## underdense amorphous InGaZnO₄ of density 5.24 g/cm³, In atom (with a share of the trapped electrons; neighbours O at 2.11, 2.15, 2.29 and 2.42 Å; nearest metal Zn at 2.61 Å; 2.18 Å from the defect) at an O vacancy holding one H (charge -1; as H on metal; the missing O was bonded to 1 In, 1 Ga and 1 Zn; nearest metals Zn at 1.5 Å, Ga at 1.9 Å, In at 2.2 Å, Zn at 2.7 Å and In at 3.1 Å)
HSE06 ΔSCF on r2SCAN geometries results
remark: not checked against measurements; a learned potential made the glass; metals trap two of the electrons, and in HSE06 such forms are almost never as stable as charge +1; without the cell's charged background, about 0.2 eV higher per unit of positive charge
ΔBE(In 3d) relative to the In mean in the defect-free film: -0.38 eV